We ran PBE0-D3(BJ)/SMD//B3LYP-D4 on the breaking of a residual Si–Cl bond in SiO2 (modeled as a Si(OSiH3)3-Cl cluster) by HF2⁻ in water (3 additional explicit water molecules, 1 M etchant, associative mechanism) (remark: this method missed its lab check) and found that its Gibbs energy of the reactant complex relative to the separated reactants (25 °C) is 41.0 kJ/mol, its Gibbs energy of the first transition state relative to the separated reactants (Si-F forms, 25 °C) is 51.0 kJ/mol, its Gibbs energy of the intermediate relative to the separated reactants (adduct, 25 °C) is 19.1 kJ/mol, its Gibbs energy of the second transition state relative to the separated reactants (Si-Cl breaks, 25 °C) is 27.2 kJ/mol and its Gibbs energy of the product complex relative to the separated reactants (25 °C) is -36.0 kJ/mol.
We ran ωB97M-V/C-PCM//B3LYP-D4 on rupture of the Si–Ge bond of Si(GeH3)(OH)2-GeH3 (a molecular model of SiGe) by F⁻-assisted water attack in aqueous medium (1 M etchant, +3 explicit H2O, direct reaction, no adduct formed) (remark: this method missed its lab check) and found that its Gibbs energy of the reactant complex relative to the separated reactants (25 °C) is 10.1 kJ/mol, its Gibbs energy of the first transition state relative to the separated reactants (Si-O forms, Si-Ge breaks and H transfer, 25 °C) is 50.8 kJ/mol, its Gibbs energy of the intermediate relative to the separated reactants (with the bond broken and a new group on the center, 25 °C) is 21.5 kJ/mol, its Gibbs energy of the second transition state relative to the separated reactants (H transfer, 25 °C) is 22.7 kJ/mol and its Gibbs energy of the product complex relative to the separated reactants (25 °C) is -92.0 kJ/mol.
When the aqueous cleavage of the Si-O bond of Si(OH)3-OSi(OH)3 (a cluster model of SiO2) by OH⁻ with N(CH3)4⁺ (3 further explicit waters, etchant at 1 mol/L, its parts already together, associative path) is calculated with ωB97M-V/SMD//B3LYP-D4 (remark: this method missed its lab check), the Gibbs energy of the reactant complex relative to the separated reactants (25 °C) is -35.5 kJ/mol, the Gibbs energy of the first transition state relative to the separated reactants (Si-O forms and 2 H transfers, 25 °C) is 22.8 kJ/mol, the Gibbs energy of the intermediate relative to the separated reactants (adduct, 25 °C) is -12.0 kJ/mol, the Gibbs energy of the second transition state relative to the separated reactants (Si-O breaks, 25 °C) is 9.1 kJ/mol and the Gibbs energy of the product complex relative to the separated reactants (25 °C) is -20.9 kJ/mol.
When the aqueous cleavage of the Si-F bond of Si(SiH3)3-F (a cluster model of silicon after a halogen's etch) by OH⁻ (2 further explicit waters, etchant at 1 mol/L, associative path) is calculated with PBE0-D3(BJ)/SMD//B3LYP-D4 (remark: this method missed its lab check), the Gibbs energy of the reactant complex relative to the separated reactants (25 °C) is 34.2 kJ/mol, the Gibbs energy of the intermediate relative to the separated reactants (adduct, 25 °C) is -19.1 kJ/mol, the Gibbs energy of the second transition state relative to the separated reactants (Si-F breaks, 25 °C) is -8.0 kJ/mol and the Gibbs energy of the product complex relative to the separated reactants (25 °C) is -49.6 kJ/mol.
We ran LC-ωPBE-D3(BJ)/SMD//B3LYP-D4 on Si-O scission by HF2⁻ (aqueous, HSQ cluster model SiH(OSiH3)2-OSiH3) (3 further explicit waters, etchant at 1 mol/L) (remark: this method missed its lab check) and found that its Gibbs energy of the reactant complex relative to the separated reactants (25 °C) is 43.8 kJ/mol and its Gibbs energy of the product complex relative to the separated reactants (25 °C) is 22.3 kJ/mol.
We ran ωB97M-V/SMD//B3LYP-D4 on Hf-O bond breaking by HCl(aq) in HfO2 modeled as a Hf(OH)2F-OHf(OH)3 cluster (route starting with metal binding of the new group, in 1 M pre-associated etchant with 3 extra explicit solvent waters) (remark: this method missed its lab check; includes the metal's uptake of water; the metal may hold too few waters; forms with a further bridge, which can be much lower, were left out) and found that its Gibbs energy of the reactant complex relative to the separated reactants (25 °C) is -126.1 kJ/mol, its Gibbs energy of the first transition state relative to the separated reactants (Hf-Cl forms, 25 °C) is -112.7 kJ/mol, its Gibbs energy of the intermediate relative to the separated reactants (with the bond whole and a new group other than water on the metal, 25 °C) is -157.4 kJ/mol, its Gibbs energy of the second transition state relative to the separated reactants (Hf-O breaks, 25 °C) is -100.1 kJ/mol and its Gibbs energy of the product complex relative to the separated reactants (25 °C) is -106.1 kJ/mol.
When the aqueous cleavage of the Si-O bond of Si(OH)F2-OSiH3 (a cluster model of SiO2) by acetic acid (3 further explicit waters, etchant at 1 mol/L, associative path) is calculated with ωB97M-V/SMD//B3LYP-D4 (remark: this method missed its lab check), the Gibbs energy of the reactant complex relative to the separated reactants (25 °C) is 13.4 kJ/mol, the Gibbs energy of the intermediate relative to the separated reactants (adduct, 25 °C) is 41.4 kJ/mol, the Gibbs energy of the second transition state relative to the separated reactants (Si-O breaks and 2 H transfers, 25 °C) is 72.8 kJ/mol and the Gibbs energy of the product complex relative to the separated reactants (25 °C) is 55.6 kJ/mol.
When Si–N bond cleavage in Si(NH2)F2-NHSiH3 (silicon nitride cluster model) via acid hydrolysis with aqueous H3O⁺ (3 additional explicit water molecules, 1 M etchant, associative mechanism) is calculated with DLPNO-CCSD(T)/CBS//B3LYP-D4 plus ωB97M-V/SMD solvation (remark: this method missed its lab check), the Gibbs energy of the reactant complex relative to the separated reactants (25 °C) is 28.8 kJ/mol, the Gibbs energy of the first transition state relative to the separated reactants (Si-O forms, 25 °C) is 35.1 kJ/mol, the Gibbs energy of the first intermediate relative to the separated reactants (adduct, 25 °C) is -8.0 kJ/mol, the Gibbs energy of the second intermediate relative to the separated reactants (adduct, 25 °C) is -4.6 kJ/mol, the Gibbs energy of the third transition state relative to the separated reactants (2 H transfers, 25 °C) is 3.7 kJ/mol and the Gibbs energy of the third intermediate relative to the separated reactants (adduct, 25 °C) is -39.2 kJ/mol.
We ran LC-ωPBE-D3(BJ)/SMD//B3LYP-D4 on the aqueous cleavage of the B-O bond of B(OH)F-OSi(OH)3 (a cluster model of borosilicate glass) by HF (3 further explicit waters, etchant at 1 mol/L, associative path) (remark: this method missed its lab check) and found that its Gibbs energy of the reactant complex relative to the separated reactants (25 °C) is 21.2 kJ/mol, its Gibbs energy of the first transition state relative to the separated reactants (B-F forms and H transfer, 25 °C) is 36.5 kJ/mol, its Gibbs energy of the first intermediate relative to the separated reactants (adduct, 25 °C) is -9.5 kJ/mol, its Gibbs energy of the second intermediate relative to the separated reactants (adduct, 25 °C) is 10.6 kJ/mol, its Gibbs energy of the third transition state relative to the separated reactants (B-O breaks, 25 °C) is 34.2 kJ/mol and its Gibbs energy of the product complex relative to the separated reactants (25 °C) is 1.9 kJ/mol.
We ran LC-ωPBE-D3(BJ)/SMD//B3LYP-D4 on the Ge(GeH3)3-H + HO2⁻ reaction (aqueous Ge–H oxidation, Ge cluster model) (oxidation by a one-step mechanism, 1 mol dm⁻³ etchant, 3 explicit water molecules added) (remark: this method missed its lab check) and found that its Gibbs energy of the reactant complex relative to the separated reactants (25 °C) is 13.6 kJ/mol, its Gibbs energy of the transition state relative to the separated reactants (Ge-O forms, H-O forms, Ge-H breaks and O-O breaks, 25 °C) is 151.0 kJ/mol and its Gibbs energy of the product complex relative to the separated reactants (25 °C) is -332.4 kJ/mol.
When the aqueous cleavage of the Sn-O bond of Sn(OH)3-OIn(OH)2(H2O) (a cluster model of an oxide of In, Ga, Zn or Sn, such as IGZO or ITO) by H2O2 (keeping its O-O bond) (3 additional explicit waters, etchant concentration 1 mol/L, via initial coordination of the entering group to the metal) is calculated with PBE0-D3(BJ)/SMD//B3LYP-D4 (remark: this method missed its lab check; includes the metal's uptake of water; the metal may hold too few waters; forms with a further bridge, which can be much lower, were left out), the Gibbs energy of the reactant complex relative to the separated reactants (25 °C) is -63.9 kJ/mol, the Gibbs energy of the first transition state relative to the separated reactants (Sn-O forms, 25 °C) is -50.9 kJ/mol, the Gibbs energy of the first intermediate relative to the separated reactants (with the bond whole and a new group other than water on the metal, 25 °C) is -76.7 kJ/mol, the Gibbs energy of the second intermediate relative to the separated reactants (with the bond whole and a new group other than water on the metal, 25 °C) is -79.1 kJ/mol, the Gibbs energy of the third transition state relative to the separated reactants (Sn-O breaks, 25 °C) is -38.6 kJ/mol and the Gibbs energy of the product complex relative to the separated reactants (25 °C) is -42.4 kJ/mol.
When the rupture of the Si–N linkage upon HF2⁻ attack on Si(NH2)2F–NH2 (a molecular model of silicon nitride) in aqueous media (3 additional explicit water molecules, 1 M etchant, associative mechanism) is calculated with ωB97M-V/SMD//B3LYP-D4 (remark: this method missed its lab check), the Gibbs energy of the reactant complex relative to the separated reactants (25 °C) is 33.0 kJ/mol, the Gibbs energy of the first transition state relative to the separated reactants (Si-F forms, 25 °C) is 39.1 kJ/mol, the Gibbs energy of the first intermediate relative to the separated reactants (adduct, 25 °C) is -32.4 kJ/mol, the Gibbs energy of the second intermediate relative to the separated reactants (adduct, 25 °C) is -33.0 kJ/mol, the Gibbs energy of the second transition state relative to the separated reactants (Si-N breaks, 25 °C) is -11.9 kJ/mol and the Gibbs energy of the product complex relative to the separated reactants (25 °C) is -67.0 kJ/mol.
When Si(OSiH3)(OH)2–OSiH3 + H3O⁺(aq) (Si–O acid hydrolysis, SiO2 cluster model) (3 additional explicit water molecules, 1 M etchant, associative mechanism) is calculated with LC-ωPBE-D3(BJ)/SMD//B3LYP-D4 (remark: this method missed its lab check; probably too high, as the hydronium must stay beside the bond), the Gibbs energy of the reactant complex relative to the separated reactants (25 °C) is 32.8 kJ/mol, the Gibbs energy of the first transition state relative to the separated reactants (Si-O forms, 25 °C) is 86.6 kJ/mol, the Gibbs energy of the first intermediate relative to the separated reactants (adduct, 25 °C) is 83.7 kJ/mol, the Gibbs energy of the second transition state relative to the separated reactants (H transfer, 25 °C) is 86.7 kJ/mol, the Gibbs energy of the second intermediate relative to the separated reactants (adduct, 25 °C) is 76.5 kJ/mol and the Gibbs energy of the third transition state relative to the separated reactants (Si-O breaks and H transfer, 25 °C) is 83.9 kJ/mol.
When aq. H2SO5 oxidation of SiH2(GeH3)-GeH3 (Si-Ge bond, SiGe cluster model) (microsolvated by 3 additional waters, 1 M etchant with its components preassociated, oxidation in a single step) is calculated with LC-ωPBE-D3(BJ)/SMD//B3LYP-D4 (remark: this method missed its lab check), the Gibbs energy of the reactant complex relative to the separated reactants (25 °C) is 30.5 kJ/mol, the Gibbs energy of the transition state relative to the separated reactants (Si-O forms, Ge-O forms, Si-Ge breaks, O-O breaks and 2 H transfers, 25 °C) is 154.2 kJ/mol and the Gibbs energy of the product complex relative to the separated reactants (25 °C) is -420.2 kJ/mol.
When the Ti-O cleavage reaction in the wet etch of Ti silicate by aqueous HF2⁻ (model cluster Ti(OH)3-OSi(OH)3) (3 additional explicit waters, etchant concentration 1 mol/L, via initial coordination of the entering group to the metal) is calculated with ωB97M-V/C-PCM//B3LYP-D4 (remark: this method missed its lab check; includes the metal's uptake of water; the metal may hold too few waters; forms with a further bridge, which can be much lower, were left out), the Gibbs energy of the reactant complex relative to the separated reactants (25 °C) is -9.6 kJ/mol, the Gibbs energy of the first transition state relative to the separated reactants (Ti-F forms, 25 °C) is 0.5 kJ/mol, the Gibbs energy of the first intermediate relative to the separated reactants (with the bond whole and a new group other than water on the metal, 25 °C) is -31.3 kJ/mol, the Gibbs energy of the second transition state relative to the separated reactants (Ti-F forms, 25 °C) is -17.7 kJ/mol, the Gibbs energy of the second intermediate relative to the separated reactants (with the bond whole and a new group other than water on the metal, 25 °C) is -72.3 kJ/mol and the Gibbs energy of the third transition state relative to the separated reactants (2 H transfers, 25 °C) is -19.3 kJ/mol.
When water-induced Si-C bond scission in the SiF3-CH2CH2SiH3 cluster model of SiC or SiCO in aqueous solution (associative pathway in pure water, 3 extra explicit H2O) is calculated with r2SCAN-D4/SMD//B3LYP-D4 (remark: this method missed its lab check), the Gibbs energy of the reactant complex relative to the separated reactants (25 °C) is 20.9 kJ/mol, the Gibbs energy of the first transition state relative to the separated reactants (Si-O forms and 2 H transfers, 25 °C) is 47.3 kJ/mol, the Gibbs energy of the intermediate relative to the separated reactants (adduct, 25 °C) is 26.6 kJ/mol, the Gibbs energy of the second transition state relative to the separated reactants (Si-C breaks and 3 H transfers, 25 °C) is 127.0 kJ/mol and the Gibbs energy of the product complex relative to the separated reactants (25 °C) is -71.9 kJ/mol.
When the aqueous cleavage of the Ga-N bond of [Ga(OH)3-NH2]⁻ (a cluster model of GaN in an alkali) by H2O2 (keeping its O-O bond) (3 further explicit waters, etchant at 1 mol/L, a path on which the metal first binds the new group) is calculated with ωB97M-V/C-PCM//B3LYP-D4 (remark: this method missed its lab check; includes the metal's uptake of water; the metal may hold too few waters), the Gibbs energy of the reactant complex relative to the separated reactants (25 °C) is -43.9 kJ/mol, the Gibbs energy of the first transition state relative to the separated reactants (Ga-O forms, 25 °C) is -8.8 kJ/mol, the Gibbs energy of the intermediate relative to the separated reactants (with the bond whole and a new group other than water on the metal, 25 °C) is -42.9 kJ/mol, the Gibbs energy of the second transition state relative to the separated reactants (Ga-N breaks, 25 °C) is -33.0 kJ/mol and the Gibbs energy of the product complex relative to the separated reactants (25 °C) is -47.9 kJ/mol.
When Si–Si bond cleavage in the silicon cluster model SiH2(SiH3)-SiH3 by HF2⁻ in the presence of NH4⁺ in aqueous solution (3 extra explicit H2O, [preassociated etchant] = 1 M, associative mechanism) is calculated with DLPNO-CCSD(T)/CBS//B3LYP-D4 plus ωB97M-V/SMD solvation (remark: this method missed its lab check), the Gibbs energy of the reactant complex relative to the separated reactants (25 °C) is 30.2 kJ/mol, the Gibbs energy of the first transition state relative to the separated reactants (Si-F forms and 2 H transfers, 25 °C) is 90.1 kJ/mol, the Gibbs energy of the intermediate relative to the separated reactants (adduct, 25 °C) is 82.1 kJ/mol, the Gibbs energy of the second transition state relative to the separated reactants (Si-Si breaks and H transfer, 25 °C) is 108.9 kJ/mol and the Gibbs energy of the product complex relative to the separated reactants (25 °C) is -49.4 kJ/mol.
When the cleavage of the Si–Si bond in the Si cluster model SiH2(OH)-SiH3 by aqueous OH⁻ (3 additional explicit water molecules, 1 M etchant, associative mechanism) is calculated with ωB97M-V/C-PCM//B3LYP-D4 (remark: this method missed its lab check), the Gibbs energy of the reactant complex relative to the separated reactants (25 °C) is -14.4 kJ/mol, the Gibbs energy of the first transition state relative to the separated reactants (Si-O forms, 25 °C) is 33.4 kJ/mol, the Gibbs energy of the first intermediate relative to the separated reactants (adduct, 25 °C) is 6.7 kJ/mol, the Gibbs energy of the second transition state relative to the separated reactants (Si-Si breaks, 25 °C) is 7.9 kJ/mol, the Gibbs energy of the second intermediate relative to the separated reactants (with the bond broken and a new group on the center, 25 °C) is -23.7 kJ/mol and the Gibbs energy of the third transition state relative to the separated reactants (H transfer, 25 °C) is -19.5 kJ/mol.
We ran ωB97M-V/C-PCM//B3LYP-D4 on the aqueous cleavage of the Al-O bond of Al(OH)2(H2O)-OSi(OH)3 (a cluster model of a silicate of Al) by water (helped by NH3) (explicit solvation by 3 extra waters, 1 molar etchant, hydrolytic mechanism) (remark: this method missed its lab check; includes the metal's uptake of water; the metal may hold too few waters; forms with a further bridge, which can be much lower, were left out) and found that its Gibbs energy of the reactant complex relative to the separated reactants (25 °C) is -45.3 kJ/mol, its Gibbs energy of the transition state relative to the separated reactants (Al-O breaks, 25 °C) is 40.4 kJ/mol and its Gibbs energy of the product complex relative to the separated reactants (25 °C) is -32.8 kJ/mol.
We ran r2SCAN-D4/SMD//B3LYP-D4 on Si-H cleavage by HF2⁻(aq) in SiH(SiH3)2-H (cluster model for Si) (4 additional explicit water molecules, 1 M etchant, associative mechanism) (remark: this method missed its lab check) and found that its Gibbs energy of the reactant complex relative to the separated reactants (25 °C) is 29.9 kJ/mol, its Gibbs energy of the first transition state relative to the separated reactants (Si-F forms, 25 °C) is 72.0 kJ/mol, its Gibbs energy of the intermediate relative to the separated reactants (adduct, 25 °C) is 67.2 kJ/mol, its Gibbs energy of the second transition state relative to the separated reactants (Si-H breaks and H transfer, 25 °C) is 69.1 kJ/mol and its Gibbs energy of the product complex relative to the separated reactants (25 °C) is -29.8 kJ/mol.
We ran ωB97M-V/SMD//B3LYP-D4 on neutral Sc–N bond hydrolysis in Sc(OH)2(H2O)–NHSc(OH)2(H2O) (ScN cluster model) in water (hydrolyzed in pure water, 3 more waters included explicitly) (remark: this method missed its lab check; includes the metal's uptake of water; the metal may hold too few waters; forms with a further bridge, which can be much lower, were left out) and found that its Gibbs energy of the reactant complex relative to the separated reactants (25 °C) is -69.1 kJ/mol, its Gibbs energy of the transition state relative to the separated reactants (Sc-N breaks and H transfer, 25 °C) is -12.3 kJ/mol and its Gibbs energy of the product complex relative to the separated reactants (25 °C) is -107.2 kJ/mol.
When the aqueous MoO2(OH)-OMoO2OH + HF2⁻ reaction (Mo–O cleavage, MoO3 cluster model) (3 additional explicit waters, etchant concentration 1 mol/L, via initial coordination of the entering group to the metal) is calculated with r2SCAN-D4/SMD//B3LYP-D4 (remark: this method missed its lab check; includes the metal's uptake of water; the metal may hold too few waters; forms with a further bridge, which can be much lower, were left out), the Gibbs energy of the reactant complex relative to the separated reactants (25 °C) is -30.9 kJ/mol, the Gibbs energy of the first transition state relative to the separated reactants (Mo-F forms and H transfer, 25 °C) is -24.7 kJ/mol, the Gibbs energy of the first intermediate relative to the separated reactants (with the bond whole and a new group other than water on the metal, 25 °C) is -39.5 kJ/mol, the Gibbs energy of the second transition state relative to the separated reactants (Mo-F forms and H transfer, 25 °C) is -30.7 kJ/mol, the Gibbs energy of the second intermediate relative to the separated reactants (with the bond whole and a new group other than water on the metal, 25 °C) is -59.1 kJ/mol and the Gibbs energy of the product complex relative to the separated reactants (25 °C) is -27.8 kJ/mol.
We ran LC-ωPBE-D3(BJ)/SMD//B3LYP-D4 on Si–Cl bond cleavage in SiCl2(OH)-Cl by F⁻ in aqueous solution (3 additional explicit water molecules, 1 M etchant, associative mechanism) (remark: this method missed its lab check) and found that its Gibbs energy of the reactant complex relative to the separated reactants (25 °C) is 10.5 kJ/mol, its Gibbs energy of the first transition state relative to the separated reactants (Si-F forms, 25 °C) is 42.5 kJ/mol, its Gibbs energy of the intermediate relative to the separated reactants (adduct, 25 °C) is -20.6 kJ/mol, its Gibbs energy of the second transition state relative to the separated reactants (Si-Cl breaks, 25 °C) is -17.1 kJ/mol and its Gibbs energy of the product complex relative to the separated reactants (25 °C) is -47.2 kJ/mol.